Calculated properties

1. C interstitial near SiO$_{2}$ on polar-face 4H-SiC, 3.3 Å into the amorphous SiO2 from interface 1, the Si face, (0001), of 4H-SiC against SiO2, bonded to 1 O + 1 Si at charge +2, bonded to 1 O + 2 Si at charge -2: DFT-r2SCAN (remark: one site in one model; one charge is only metastable; a lower electronic state wasn't relaxed; includes a wider rearrangement of the stack; the same calculation in HSE06 missed its lab check) Fermi level above the 4H-SiC VBM at which charge states -1 and -2 have equal formation energy 3.40 eV